Computed values

Al₂GeN₄Zn (I4̄), (110)-oriented surface by r²SCAN (remark: may be polar) -> surface energy 2.49 J/m2
Br₄H₄IIn₄N (Cm) by r2SCAN+rVV10 -> energy of formation -0.61 eV/atom
Bi₁₃O₂₀ (P23) by r²SCAN -> net moment 0.00 μB/atom
AlGe2As (Pmm2), (010) surface by r²SCAN (remark: may be polar) -> surface energy 0.92 J/m2
Os₂Si₃ (Pbcn) by r²SCAN -> net moment 0.00 μB/atom
GeSi3O8 (P3221) by r²SCAN -> net moment 0.00 μB/atom
BaO₉PbSi₃Sr (P1̄), (010)-oriented surface by r²SCAN -> surface energy 0.22 J/m2
Li₃S₂Se₄Zr₃ (Fddd) by r²SCAN -> ratio of the second-greatest to the greatest of the three principal plasma energies 0.96, share of sunlight that a flat surface absorbs 61 %, transmittance of daylight through a film 200 nm thick 3 %, plasmonic quality −ε1/ε2 at 555 nm 0.00, reflectance at 555 nm 19 %, contrast of the reflectance between polarisations at 555 nm 9 points
B₈Ga₂Mg₃Sc₂ (P3̄m1) by r²SCAN -> volume 11.6 Å³/atom
LiVS2 (C2/m) by r²SCAN -> energy of formation -1.38 eV/atom
MgSi2P2Cl2 (R-3m) by r2SCAN+rVV10 -> free path beyond which half of the heat is carried at 300 K by the Boltzmann equation in r2SCAN 91.7 nm, mean lattice thermal conductivity with one isotope of each element at 300 K by the Boltzmann equation in r2SCAN 28.90 W/(m K), share of the heat-carrying phonons' scattering that is by four-phonon collisions at 300 K by the Boltzmann equation in r2SCAN 11.0 %
Ca3Zn2V3O12 (I41/acd) by r2SCAN+U -> volume 12.0 Å³/atom